| compound | symmetry | system | method | remark | enthalpy of formation [eV/atom] |
|---|---|---|---|---|---|
| Nb4WMo3 | I4/mmm, No. 139 | I4/mmm-ordered, unlike-pair fraction 50% | GGA-PBEsol | - | -0.11 |
| Ta2VPd9 | P4/mmm, No. 123 | - | SevenNet-l3i5 (machine-learned potential) | - | -0.36 |
| Co2PdSe4 | P1, No. 1 | ordered P1 structure | HSE06 hybrid DFT | doubtful: it includes the strain energy of another functional's geometry | -0.30 |
| Nb6C3N | R3, No. 146 | - | GGA-PBEsol | - | -0.77 |